We ran RPBE//r²SCAN+rVV10 on the reaction H* + H* → H2(g) (recombinative desorption) at the two atoms of the upper terrace's last dimer (Si-H and Ge-H) on otherwise uncovered (2×1) Si(001) with SB steps in the rebonded configuration (4.73 nm² supercell) (remark: not checked against measurements; a structure isn't fully relaxed; its electronic state is in doubt; the steps were kept buckled, though a level form with spins is lower in some methods) and found that its ΔE(ads. products), pre-desorption reaction energy is 1.37 eV.
We ran PBEsol on a 6-atom Cu cluster on graphene (lowest form found, unreacted with the surface) (remark: the same calculation in r2SCAN+rVV10 missed its lab check) and found that its cluster binding energy per atom vs. separated adatoms on the surface (positive = bound) is 1.75 eV, its E$_{detach}$ (one atom to an isolated adatom) is 2.39 eV, its formation energy per metal atom (reference: bulk metal) is 1.77 eV, its binding energy per atom relative to free atoms (positive = bound) is 2.30 eV, its dissociation energy into adsorbed 4-atom and 2-atom clusters is 2.29 eV and its dissociation energy into adsorbed 3-atom and 3-atom clusters is 2.53 eV.
We ran r²SCAN+rVV10 on pyridine adsorbed on hydroxylated monoclinic HfO2(-111), with 2.3 terminal OH, 2.3 bridging OH and 2.3 H2O per nm² (molecular adsorbate, areal density 0.76 nm⁻²) (remark: not checked against measurements) and found that its adsorption energy, negative when adsorption is favourable is -1.25 eV.
We ran LAK on r²SCAN geometries on a metal with a share of the trapped electrons at interstitial H (charge -1; with two electrons trapped on metals) in low-density amorphous InGaZnO$_{4}$ (4.75 g/cm³) (remark: such values missed their lab check, which had only other elements; a learned potential made the glass; some sites may ionize in a larger cell; some sites include a lasting rearrangement of the glass; most sites are probably less stable than at charge +1) and found that its mean abs(C_Q) of ¹¹⁵In bonded to 4 O (6 sites) is 284 MHz and its mean abs(C_Q) of ¹¹⁵In bonded to 5 O (3 sites) is 243 MHz.
When a random distribution of Si on the Al sublattice of aluminum [Fm$\bar{3}$m] (c = 12.0/100 per lattice site, no phonons, direction-averaged) is calculated with r²SCAN + Kubo-Greenwood on PBEsol geometries (remark: not checked against measurements), the residual resistivity ρ$_{0}$ is 5.6 μΩ-cm and the ρ$_{res}$/c (c = defect concentration) is 0.47 μΩ cm per % of sites.
When gaseous SnMe2(NMe2) (name: (dimethylamido)dimethyltin) is calculated with r²SCAN-D4//ωB97X-D3(BJ) (remark: not checked against measurements), the ionisation energy (vertical) is 6.64 eV, the IP_ad is 6.11 eV, the vertical electron affinity (VEA) is 0.93 eV, the adiabatic electron affinity E$_{ea}$ is 1.58 eV and the vertical detachment energy of the anion is 2.21 eV.
We ran LDA on Hf$_{0.75}$Zr$_{0.25}$O$_{2}$:La (Pca2₁, 12.5% cation-site substitution, 3.12% of O sites vacant for charge balance) (fully relaxed, one Hf$_{21}$Zr$_{7}$La$_{4}$O$_{62}$ special quasirandom structure (SQS), single-domain, x_1 along the long axis and x_3 along P, with P referenced to fluorite) (remark: not checked against measurements; uncertain, as one strain is very soft) and found that its piezoelectric strain coefficient d$_{31}$ is 0.0 pm/V, its piezoelectric strain coefficient d$_{32}$ is -4.4 pm/V, its piezoelectric strain coefficient d$_{15}$ is 2.9 pm/V and its piezoelectric strain coefficient d$_{24}$ is 7.6 pm/V.
When tetragonal (P42/nmc) ZrO2 with Sr on 3.12% of the cation sites and compensating vacancies on 1.56% of the O sites (clamped to the polar phase's (001) plane at -3% biaxial strain, in its own lowest orientation, one quasi-random Zr31SrO63 cell) is calculated with r²SCAN+rVV10, the volume per cation is 33.06 Å^3 and the mean biaxial stress (tension positive) is -9.1 GPa.
When GaEt3 adsorbed on hydroxylated bixbyite In2O3(111), with 3.4 bridging OH per nm² (molecular adsorbate, areal density 0.56 nm⁻²) is calculated with r²SCAN+rVV10 (remark: at best metastable, as a reacted form is lower in r2SCAN+rVV10), the shortest bond from adsorbate Ga to surface O is 2.05 Å and the largest change in d(Ga–C) from the free to the adsorbed molecule is 0.062 Å.
When the gas-phase dissociative ionization e⁻ + MoH6 → MoH5⁺ (rearranged) + H + 2 e⁻ is calculated with CCSD(T)//ωB97X-D3(BJ) (remark: not checked against measurements), the 0 K thermochemical threshold energy is 10.14 eV.
We ran PBEsol on r²SCAN+rVV10 geometries on a ferroelectric Pca2_1 Hf$_{0.5}$Zr$_{0.5}$O$_{2}$(001) film sandwiched between Mo(110) electrodes under short-circuit conditions (8 cation planes thick, ordered alloy, bcc Mo strained to fit the film, abrupt single-domain model, polarization counted from cubic fluorite, polarized from bottom to top, with one O vacancy between cation planes 3 and 4 from the bottom, on a site that is threefold in the bulk, one per 79 Å², neutral cell) (remark: not checked against measurements; the defect is spread over several sites; includes a change in the film far from the defect) and found that its vacancy creation energy referred to O$_{2}$ at 0 K, with no correction is 5.79 eV.
When C substituting for La in hexagonal lanthanum oxide [P$\bar{3}$m1] (charge +3, spin 1, about C1 symmetry, nucleus: O with 4 La at 2.34 to 2.43 Å, 6.4 Å from the atom with the most spin) is calculated with PBEsol on HSE06 geometries (remark: a lower, rearranged state exists; not fully relaxed), the ¹⁷O isotropic hyperfine coupling constant is -2.31 MHz, the anisotropic ¹⁷O hyperfine coupling constant b (A∥ = a + 2b) is -5.84 MHz, the eQV_zz/h at the ¹⁷O nucleus is -1.43 MHz and the atomic spin population (Voronoi partitioning) is 0.075 electrons.